Calculated properties

According to r2SCAN, an O atom (neighbours In at 2.01 Å (which has 5 O), In at 2.05 Å (6 O), In at 2.24 Å (5 O); 3.49 Å from the defect) at an O vacancy holding one H (charge -1; as H on metal; the missing O was bonded to 3 In; nearest metals In at 2.0 Å, In at 2.1 Å, In at 2.3 Å, In at 3.1 Å and In at 3.3 Å) in amorphous indium gallium zinc oxide with an atomic ratio of In:Ga:Zn = 4:1:1 (remark: not checked against measurements; a learned potential made the glass; metals trap two of the electrons, and in HSE06 such forms are almost never as stable as charge +1; includes a lasting rearrangement of the glass; without the cell's charged background, about 0.2 eV higher per unit of positive charge; with the core hole its sign may differ) has an O 1s binding energy shift in the initial-state approximation, relative to the O mean in the pristine film of -0.89 eV and a defect-induced initial-state shift in the O 1s binding energy of the same atom of -0.80 eV. According to PBE0-D3(BJ)/SMD//B3LYP-D4 with no outer waters and a literature proton hydration energy, aqueous dissociation ([In(C₂HO₄)(H₂O)₅]^2+ = [In(C₂O₄)(H₂O)₄]^+ + H₂O + H^+) (ligand, in any protonation state: oxalate) (remark: the same calculation in ωB97M-V/SMD missed its lab check; the method's mean absolute error on like measurements is 4.1 log units) has an acidity constant pK_a at 25 °C of -4.2. According to LAK ΔSCF on r2SCAN geometries, a Ti atom (bonded to 2 C at 2.12 to 2.17 Å, 1 O at 2.13 Å and 2 Al at 2.78 to 2.92 Å; bonded to the added C; in the electrode's outer plane) at interstitial C (0.5 Å outside the electrode's outer plane) in a stack of monoclinic HfO2(001) between Ti3AlC(001) electrodes (remark: atoms' shifts narrowly missed their lab check; one small model of the interface; the stack's own moments are left out) has a Ti 2p3/2 BE (vs. EF, calibrated to one measured line) of 454.36 eV and a Ti 2p core-level shift relative to the mean binding energy inside the defect-free electrode of 0.24 eV. According to r2SCAN+rVV10, the ligand transfer F* + B(NMe2)3 → NMe2* + BF(NMe2)2, which hands NMe2 to a top Ga atom (originally bonded to 3 F and 2 O) on fluorinated β-Ga2O3(010), with 11.6 F per nm² (1.37 nm² cell) (remark: the surface is metastable, as it has a lower form) has a transition-state Bader charge of the reacting F atom of -0.83 e, a transition-state Bader charge of the reacting B atom of 2.30 e and a transition-state Bader charge of the reacting N atom of -1.17 e. According to DD-PBE0 on HSE06 geometries, Ag on Zn's site next to N on O's site in wurtzite ZnO in P63mc (charge +3, spin 1/2, about Cs symmetry, nucleus: Zn with 4 O at 1.91 to 2.00 Å, 4.39 Å from the atom with the most spin, mean of 2 alike) has a ⁶⁷Zn quadrupolar coupling constant CQ of -14.5 MHz and a Voronoi spin population of the atom of -0.001 electrons. According to r2SCAN molecular dynamics, the recoil ejection of SiF2 from the surface of Si₀.₅Ge₀.₅(100)-(2×1) with one H on each dimer atom, then H replaced by F at 4.9 per nm² (one run with SiF₂ recoiling as a unit at an initial 5.502 eV along the outward normal, bound to the surface by 2 Si–Si bonds, its Si starting 3.01 Å below the uppermost atom, 1.22 nm² supercell at 0 K) has a potential energy change at 488.8 fs of 4.32 eV, a potential energy change at 572.8 fs of 4.18 eV and a potential energy change at 652.3 fs of 4.44 eV. According to r2SCAN+rVV10 with HSE06 band edges, Ge-site vanadium in Ge₄SeS₃ in P-1 (alloy with ordered site occupancy, 2i crystallographic site with 3 adjacent sulfur atoms, 2.44 Å away on average) (remark: a charge may not be stable; this method missed its lab check) has a most positive stable charge state of 1 e and a lowest charge state that is stable of 0.00 e. At the optB88-vdW on rev-vdW-DF2 geometries level, an ordered monolayer of the amine C12H27N (R-NH2 → RNH2*, R = dodecyl) on uncoated ZrN(100) substrate (3.18 × 10¹⁴ molecules/cm², 1 per cell) (remark: this kind of calculation missed its lab check; such changes were mostly too negative; noisy by about 0.05 eV; its size may be too small, as electrons can leak through the layer) shows a change in work function after coating (Δφ) of -1.09 eV. At the B3LYP-D4/C-PCM with no outer waters level, [Ca(C₂H₄NO₂)(OH)(H₂O)₅](aq) (capped trigonal prismatic, singlet, ligand bound by 1 carboxyl O; ligand, in any protonation state: glycinate) shows an O–H bond length of the H with the most positive partial charge of 0.969 Å, a zero point energy EZP of 523.9 kJ mol⁻¹ and a co-ordination number of the calcium centre of 7. At the HSE06+D3(BJ) level, a Mo vacancy near the interface of amorphous HfO2 on monolayer MoS2 (3.1 Å into the monolayer MoS2 from interface 2, at a site bonded to 6 S) (remark: one site in one model; the carrier is trapped on other atoms nearby) shows a net spin polarization N↑ − N↓ in charge state -2 of 0.00 μ_B and a shortest S–S internuclear distance across the vacancy with defect charge q = -2 of 2.03 Å. According to binary-encounter-Bethe (BEB) theory on G0W0 levels//ωB97X-D3(BJ), gaseous Mo(CO)4(PH3) (name: tetracarbonyl(phosphine)molybdenum) (remark: not checked against measurements) has an electron-impact ionization rate constant (Maxwellian EEDF, Te = 2 eV) of 1.3e-15 m³/s, an electron-impact ionization rate constant (Maxwellian EEDF, Te = 3 eV) of 7.4e-15 m³/s, an electron-impact ionization rate constant (Maxwellian EEDF, Te = 5 eV) of 3.7e-14 m³/s and an electron-impact ionization rate constant (Maxwellian EEDF, Te = 10 eV) of 1.7e-13 m³/s. According to transition-state theory with Eckart tunneling on ωB97M-V//ωB97X-D3(BJ), the gas-phase reaction SiF(NH₂)₃ + NH₃ → Si(NH₂)₄ + HF (remark: this method missed its lab check on rates; part of the path wasn't followed, so the barrier may be higher) has a log10 k at 100 °C (high-pressure limit, k in cm³ molecule⁻¹ s⁻¹) of -28.1, a log10 k at 200 °C (high-pressure limit, k in cm³ molecule⁻¹ s⁻¹) of -25.2, a log10 k at 300 °C (high-pressure limit, k in cm³ molecule⁻¹ s⁻¹) of -23.3 and a log10 k at 400 °C (high-pressure limit, k in cm³ molecule⁻¹ s⁻¹) of -21.9. At the HSE06-D3(BJ) on r2SCAN+rVV10 geometries level, one nitrogen atom on free-standing monolayer hexagonal BN with a 21.8° tilt boundary made of pentagons and heptagons, with B–B bonds (where it lands from below, the relaxed defect's two sides differing and one being called the upper) shows a net spin moment of 1 μ_B. According to r2SCAN+rVV10, the AbC AbC-stacked SnSSe/PtSe₂ heterobilayer with SnSSe on top, ordered S-Sn-Se from the bottom (stacking sequence read from the bottom up, capital letters denote anions, lattice-matched by strain) (remark: not checked against measurements) has an interlayer distance between facing atomic planes of 2.955 Å, an electrostatic potential difference (vacuum above minus vacuum below) of 345.4 mV, a frequency of the shearing vibration between rigid layers of 17.9 cm^-1, a rigid-layer LBM frequency of 24.6 cm^-1 and an interlayer electron transfer (bottom to top) of -0.19 ×10¹² cm⁻². At the HSE06 level, an N vacancy with added 2 H near the interface of pseudomorphic Al0.25Ga0.75N on GaN(0001) (1.6 Å into the GaN from interface 1, the Ga face, (0001), of GaN against Al0.25Ga0.75N) (remark: one site in one model; the passivant doesn't stay bonded at the defect; its depth differs with its charge; not checked against measurements) shows a binding energy (positive if bound) relative to 2 separate atoms of interstitial H 5.3 Å into the GaN (Fermi level at the VBM of GaN) of -0.59 eV. At the r2SCAN+rVV10 level, the band of the O-H stretch of weakly hydrogen-bonded OH bonded to Si (3 modes per cell) at the reacting site after the step O-SiMe3* + WF6 → O-WF5* + SiMe3F (earlier: SiMe3(NMe2) binds at O-H and loses NMe2 as HNMe2) on alpha-cristobalite SiO₂ (101) surface carrying 4.9 × 10¹⁴ single silanols/cm² (simulation cell of 1.6 nm²) (remark: such values missed their lab check in r2SCAN+rVV10; the product may have lower forms; rough for a hydrogen-bonded group) shows an anharmonic wavenumber estimated from a Morse potential of 3561 cm^-1. At the HSE06 level, the complex formed by Hf-site Y and O-site F (YHf–FO) in polar orthorhombic HfO₂ in Pca2₁ (minimum-energy configuration at every charge state) (remark: not checked against measurements) shows a P_min (q = 0), lowest principal value of the elastic dipole tensor Pij (P > 0 for expansion) of 6.3 eV, a median of the three elastic dipole tensor eigenvalues for the defect with charge 0 (positive when the crystal tends to expand) of 8.7 eV and a maximum eigenvalue of the elastic dipole tensor Pij for q = 0 (positive = expansive) of 12.7 eV. According to r2SCAN, ZnSe (F-43m) with Sb on 6.25% of the Se sites (1.4×10²¹ cm⁻³) (periodic array of neutral dopants, at the undoped r2SCAN lattice, no spin-orbit coupling) (remark: not checked against measurements; its carriers are neither clearly free nor bound) has a CBM shift upon doping, with host-core alignment of 0.203 eV, a fraction of spectral weight preserved at the conduction band edge of 95 % and a proportion of the CBM wavefunction residing on Sb of 2.9 %. At the rev-vdW-DF2 level, the reaction Sc(cyclo[CCHCHCHCH])CpCl* → ScCpCl* + cyclo[CCHCHCHCH]* on Sc/Si-terminated ScSi(010) (axes c < a < b) (remark: this method missed its lab check; the saddle has no imaginary mode on a rigid slab; DFT didn't follow the whole path) shows an activation barrier relative to the adsorbed reactant of 1.24 eV. According to RPBE on r2SCAN geometries, an Sb atom inserted into amorphous Ta₂N (seeded in the largest open-volume sites and relaxed, site-averaged) (remark: not checked against measurements; a learned potential made the glass; an estimate, as the glass settled further at some sites) has a formation energy in the Sb-rich limit (bulk Sb reference) of 0.76 eV. At the r2SCAN+rVV10//rev-vdW-DF2 level, EtCpH(ads) on Ir(100) (EtCpH: 1-ethylcyclopentadiene) (remark: the same calculation in rev-vdW-DF2 missed its lab check) shows an adsorption energy E_ads (negative = bound) of -3.57 eV and a formation energy ΔEf with respect to gaseous CH₄ and H₂ of 4.46 eV. According to r2SCAN, an O atom (bonded to 3 Ga; 3.85 Å from the defect) at interstitial H (charge +1; as a hydroxyl; nearest metals Ga at 2.5 Å, In at 2.6 Å, Ga at 2.6 Å, Ga at 2.7 Å and In at 2.8 Å) in amorphous indium gallium oxide with an atomic In:Ga ratio of 1:5 (remark: not checked against measurements; a learned potential made the glass; without the cell's charged background, about 0.2 eV higher per unit of positive charge; with the core hole its sign may differ) has an O 1s binding energy shift in the initial-state approximation, relative to the O mean in the pristine film of 0.91 eV and a defect-induced initial-state shift in the O 1s binding energy of the same atom of 0.15 eV. At the RPBE//rev-vdW-DF2 level, the reaction IrF₆* → IrF₅* + F* on Si-terminated IrSi(011) (axes b < a < c) precovered with 7.6 I per nm² (A = 1.57 nm²) (remark: the layer rearranges into a higher form than its reference, and a lower one may exist; any barrier to entering the layer is left out) shows a saddle-point energy with respect to the gaseous reactant of -0.35 eV. According to rev-vdW-DF2, an ordered monolayer of the carboxylic acid C12H22O2 (R-COOH → RCOO* + ½ H2, R = undec-10-enyl) on uncoated NiAl(110) substrate (3.46 × 10¹⁴ molecules/cm², 2 per cell) (remark: this kind of calculation missed its lab check; such changes were mostly too negative) has a change in work function after coating (Δφ) of -1.37 eV.